When SrPbTe₂ (P4/mmm, No. 123) is calculated with r2SCAN+rVV10, the formation energy is -1.26 eV/atom.
When CeCoSi₂ (Cmcm, No. 63) is calculated with r²SCAN, the formation energy is -0.73 eV/atom.
We ran r2SCAN+rVV10 on BaZrSeS2 (P4/mbm) and found that its formation energy is -2.08 eV/atom.
When CaSmHf₈C₃N₇ (P2/m, No. 10) is calculated with r²SCAN, the formation energy is -1.69 eV/atom.
When CsBaAu₂Sb₂ (P-3m1, No. 164) is calculated with r2SCAN+rVV10, the formation energy is -0.76 eV/atom.
When orthorhombic perovskite KHgF₃ is calculated with r²SCAN, the formation energy is -2.18 eV/atom.
We ran r2SCAN+rVV10 on Ta₄Se₉ (Cm, No. 8) and found that its formation energy is -0.76 eV/atom.
When Ti2Nb2InSnB6 (P3m1) is calculated with r²SCAN, the formation energy is -0.76 eV/atom.